Simulation summary

PET-OMat-S (machine-learned potential) predicts that CuCo3CaB (P6/mmm) (-0.75% isotropic strain within the (0001) plane) has a total energy per atom referenced to zero strain of 0.790 meV/atom and an average in-plane normal stress (+ tensile, − compressive) of -1.341 GPa.